A Si atom (bonded to 2 H and 2 Cl, and to Si of the surface) of intact adsorbed SiH2Cl2 on clean NiSi(010) (Pnma setting, b the shortest axis) (adsorbed at an areal density of 0.89/nm²) was studied in r²SCAN+rVV10 (remark: the thin slab distorts; the surface is metastable, as it has a lower form; at best metastable, as a reacted form is lower), where its shortest Si-H bond distance equals 1.48 Å, its longest Si–H bond equals 1.63 Å, its shortest Si-Cl bond distance equals 2.29 Å, its longest Si–Cl bond equals 2.33 Å, its bond distance r(Si–Si) to the surface equals 2.38 Å and its z − z(top heavy atom of the adsorbate-free surface) equals 2.0 Å.

Within r²SCAN+rVV10, a Si atom (bonded to 3 H and N, and to O of the surface) of intact adsorbed SiH3(NiPr2) on surface-hydroxylated m-HfO2(-111) (2.3 OH_t and 2.3 OH_br per nm²) (adsorbed at an areal density of 0.76/nm²) is found to have a shortest Si-H bond distance of 1.47 Å, a longest Si–H bond of 1.71 Å, a silicon–nitrogen bond length of 1.76 Å, a distance from adsorbate Si to the bonded surface O atom of 1.72 Å and a z − z(top heavy atom of the adsorbate-free surface) of 0.5 Å.